Computed values

We ran DD-PBE0 on HSE06 geometries on a Hg-for-Ga substitution in wurtzite GaN (charge +1, spin 1, about Cs symmetry, nucleus: Ga with 4 N at 1.93 to 1.94 Å, 1.94 Å from the atom with the most spin, mean of 2 alike) and found that its nuclear quadrupole coupling constant (NQCC) of gallium-69 is 10.9 MHz and its atomic spin population (Voronoi partitioning) is -0.004 electrons. When a Be-for-Ga substitution in β-Ga2O3 (charge +1, spin 1, on the Ga site with 4 O at a mean 1.84 Å, about C1 symmetry, nucleus: Ga with 6 O at 1.91 to 2.13 Å, 4.25 Å from the atom with the most spin) is calculated with PBEsol on HSE06 geometries (remark: a lower, rearranged state exists), the nuclear quadrupole coupling constant (NQCC) of gallium-69 is 13.1 MHz and the atomic spin population (Voronoi partitioning) is -0.004 electrons.